formula, case, theory, remark, solution energy (taking up bixbyite Sm2O3 and giving off monoclinic HfO2) [eV per Sm]
Pca2_1 Hf0.5Zr0.5O2 (100) slab in vacuum (6 cation layers), "c-axis polar, Hf and Zr planes alternating, 1×2 supercell, no adsorbates, 2 Sm replacing Hf plus 1 O vacancy per 51 Å² cell, dopants in the mid-film layers", one-shot HSE06 on r²SCAN+rVV10 orbitals and geometries, not checked against measurements; the doped film is only metastable; includes a rearrangement of a face, 0.687